Computed values

formula, symmetry, case, theory, largest spin moment on one atom [μB]
rhombohedral MnFeO3, "R3c, #161", at a pressure of 12 GPa, PBEsol, 2.179